DFT results

When the (110) surface of NiRu (P4/mmm) (9.0 Å film) is calculated with r2SCAN meta-GGA, the DOS within ~0.2 eV of E_F is 1.425 states/eV per atom.